First-principles data

- α-Al2O3 [R-3c, rhombohedral], H interstitial defect complexed with a F-for-O substitution, net spin 1 μB at charge +1 and 0 μB at charge 0: HISS + one-dimensional multiphonon theory with HSE06 coupling (remark: one charge is never the lowest (negative U); one vibration describes it poorly; other routes probably dominate; such values missed their lab check badly, and real capture can be far faster) direct NMP electron capture cross section, 300 K, charge state +1 1.6e-19 cm²
- CdTe, Os-for-Cd substitution, net spin 0 μB at charge +2 and 1 μB at charge +1: HISS + one-dimensional multiphonon theory with HSE06 coupling (remark: such values missed their lab check badly, and real capture can be far faster) σ_p(T = 300 K) for direct multiphonon capture of a hole at a defect of charge +1 4.5e-16 cm²
- baddeleyite-type HfO2, W interstitial defect, net spin 0 μB at charge +4 and 1 μB at charge +3: r²SCAN + one-dimensional multiphonon theory with HSE06 coupling (remark: the spin is unsure; a lower electronic state was found; from an extrapolated curve; other routes probably dominate; such values missed their lab check badly, and real capture can be far faster) direct NMP electron capture cross section, 300 K, charge state +4 6.2e-24 cm²
- β-Ga2O3 [C2/m], N on O's site next to interstitial H, on the O site with 3 Ga neighbours at a mean 1.87 Å, net spin 1 μB at charge +1 and 0 μB at charge 0, in a metastable form at charge +1: HSE06 + one-dimensional multiphonon theory (remark: one charge is never the lowest (negative U); the host also self-traps holes; from an extrapolated curve; other routes probably dominate; such values missed their lab check badly, and real capture can be far faster) σ_p(T = 300 K) for direct multiphonon capture of a hole at a defect of charge 0 7e-18 cm², σ_p(T = 150 K) for direct multiphonon capture of a hole at a defect of charge 0 1.6e-18 cm², σ_p(T = 450 K) for direct multiphonon capture of a hole at a defect of charge 0 1.6e-17 cm², hole trapping coefficient at 300 K via direct multiphonon emission, trap charge state 0 prior to capture 4.2e-11 cm³/s, local Arrhenius activation energy of the cross-section for capturing a hole at charge 0, near 300 K 0.06 eV
- zinc-blende GaAs [F-43m], Zn on Ga's site next to a vacancy of As, net spin 0 μB at charge +2 and 1 μB at charge +1: HSE06 + one-dimensional multiphonon theory (remark: one charge is never the lowest (negative U); such values missed their lab check badly, and real capture can be far faster) σ_p(T = 300 K) for direct multiphonon capture of a hole at a defect of charge +1 6.7e-16 cm², σ_p(T = 150 K) for direct multiphonon capture of a hole at a defect of charge +1 5.4e-16 cm², σ_p(T = 450 K) for direct multiphonon capture of a hole at a defect of charge +1 6.6e-16 cm², hole trapping coefficient at 300 K via direct multiphonon emission, trap charge state +1 prior to capture 1e-08 cm³/s, local Arrhenius activation energy of the cross-section for capturing a hole at charge +1, near 300 K 0.00 eV
- alpha-quartz SiO2 [P3221], As on Si's site next to Zr on Si's site, net spin 1 μB at charge 0 and 0 μB at charge -1: r²SCAN + one-dimensional multiphonon theory with HSE06 coupling (remark: one charge is never the lowest (negative U); from an extrapolated curve; other routes probably dominate; such values missed their lab check badly, and real capture can be far faster) σ_p(T = 300 K) for direct multiphonon capture of a hole at a defect of charge -1 1.3e-16 cm²
- bixbyite In2O3 [Ia-3, cubic], H interstitial defect complexed with a C-for-O substitution, net spin 1 μB at charge +2 and 0 μB at charge +1: HISS + one-dimensional multiphonon theory with HSE06 coupling (remark: it has rearranged away from the named sites; one charge is never the lowest (negative U); other routes probably dominate; such values missed their lab check badly, and real capture can be far faster) direct NMP electron capture cross section, 300 K, charge state +2 8.3e-15 cm²
- anatase (TiO2), Sc-for-Ti substitution, net spin 0 μB at charge +1 and 1 μB at charge 0: DD-r²SCAN + one-dimensional multiphonon theory with HSE06 coupling (remark: the same atoms are lower as another defect; the spin is unsure; may be a broken-symmetry spin state; the host also self-traps holes; from an extrapolated curve; such values missed their lab check badly, and real capture can be far faster) σ_p(T = 300 K) for direct multiphonon capture of a hole at a defect of charge 0 8.8e-15 cm²